Simulation summary

## (213̄0)-oriented Ag₄BaMg₆ surface (space group P6̄m2)
DFT-r2SCAN results
surface energy: 0.76 J/m2

## AgHg2GaS4 (space group I-42m), (101) surface
DFT-r2SCAN results
surface energy: 0.29 J/m2

## (1 0 0)-oriented Be₂CuGaTe₄ surface (space group I4̄)
DFT-r2SCAN results
surface energy: 0.72 J/m2

## (0 1 1)-oriented Fe₅Mn₅Si₆ surface (space group Amm2)
DFT-r2SCAN results
surface energy: 2.04 J/m2

## (0 0 1)-oriented Cs₂Mg₃P₄Sn surface (space group Ibam)
DFT-r2SCAN results
remark: may be polar
surface energy: 0.78 J/m2

## (1 0 0)-oriented B₄Ir₄Mg surface (space group P4₂/n)
DFT-r2SCAN results
surface energy: 1.40 J/m2

## (3 1 1)-oriented Ir₅Sc₃Si₂ surface (space group P4/mbm)
r2SCAN+rVV10 results
surface energy: 2.17 J/m2

## (0 1 0)-oriented HgSe₃Zn₂ surface (space group Imm2)
DFT-r2SCAN results
surface energy: 0.31 J/m2